Simulation summary

According to M06-2X, InYAl2N4 (space group P3m1) has a calculated VBM–CBM gap of 5.18 eV.
According to r²SCAN+rVV10, Ge5H10N2Te2 (space group C2/c) (at 6 GPa) has a calculated direct band gap of 2.064 eV.
At the DFT-PBEsol level, hexagonal Na2O (space group P63/mmc) shows a total energy with respect to the R-3m structure of 68.49 meV atom⁻¹.
According to HSEsol+SOC, tetragonal MgZrRuRh (space group P-42m) has a calculated VBM–CBM gap of 0.00 eV.
At the DFT-r2SCAN level, RuCu3Al8 (space group C222) (+1.2% biaxial strain in the (010) plane) shows a maximum first-shell Cu–neighbour separation r_max of 2.627 Å and an out-of-plane strain normal to (010) of -1.256 %.
According to PET-MAD-S 1.6 (machine-learned potential), trigonal Na2TcF6 (space group P-3m1) has a volume per atom of 12.2 Å^3/atom.
According to MACE-MPA-0 (machine-learned potential), cubic RuVCoGa (space group F-43m) has a modulus of rigidity (Hill average) of 80.69 GPa, a Hill-averaged Young's modulus of 214.8 GPa, an elastic modulus C11 of 273.1 GPa, an elastic modulus C12 of 180.9 GPa, an elastic modulus C44 of 117.4 GPa and a Poisson's ratio (Hill) of 0.331.
At the DFT-r2SCAN level, monoclinic InB3NP3 (space group Pm) (under an applied pressure of 6 GPa) shows an a of 5.544 Å, a b of 2.638 Å, a c of 7.322 Å, a mass per unit volume of 4.166 g/cm^3, an average nearest-neighbour interatomic distance of 1.862 Å and a shortest N nearest-neighbour distance of 1.485 Å.